Calculated properties

At the DFT (PBEsol) level, rhombohedral ordered Ga₀.₂Al₀.₈As (space group R3m, no. 160) ((112̄0) biaxial strain, ε = -0.5%) shows an out-of-plane strain normal to (112̄0) of 0.320 %.

At the DFT (PBE) level, hexagonal close-packed Os ((112̄0) biaxial strain, ε = +3%) shows an out-of-plane strain normal to (112̄0) of -1.500 %.